Compound & Space group & Case & Theory & Remark & Calculated smallest direct gap [eV] \\
\hline
Mg2STe & P3m1 & - & GAM & - & 1.549 \\
In2AlGaSe6 & P1 & at 8 GPa & r²SCANh & - & 2.117 \\
Cs2MgPbTe4 & I-42m & - & GW (G0W0 from HSE06) & - & 1.866 \\
In6PSb5 & C222, No. 21 & at 0.5 GPa & r²SCANh & - & 0.579 \\
AuAlS2 & C2/c, No. 15 & biaxial ε_∥ = -1.5%, (001) plane & HSE & - & 2.058 \\
Sn2GeSi7 & Imm2, No. 44 & - & r²SCAN & - & 0.280 \\
LaTaO4 & I41/amd & on the lattice of LaVO4 & WC & - & 4.917 \\
LuTeCl & P4/nmm, No. 129 & - & rMS-RPBEl & - & 0.801 \\
alpha-Bi2SeO5 & Aem2, No. 39 & biaxial ε_∥ = +1.5%, (001) plane & M06-HF & - & 10.32 \\
CsRbNa2S2 & P4mm, No. 99 & - & HSE & - & 3.440 \\
Hg2Zn5STe6 & R3m, No. 160 & - & r²SCAN & doubtful: the gap is so narrow that the bands may be crossed or inverted & 0.107 \\
TlNaAg2Se2 & P-3m1, No. 164 & at the lattice parameters of KNaAg2Se2 & TPSSh & - & 0.495 \\
InAl2B2N5 & Imm2, No. 44 & - & SOGGA11 & - & 2.347 \\
SnB2O3H2 & P31m, No. 157 & - & RS-DDH+SOC & - & 5.538 \\
SrZn2F6 & C2/m, No. 12 & biaxial ε_∥ = -2.4%, (001) plane & r²SCAN+D3(BJ)-ATM & - & 5.534 \\
Be2Zn3Se4Te & R3m, No. 160 & - & EV93 & - & 2.116 \\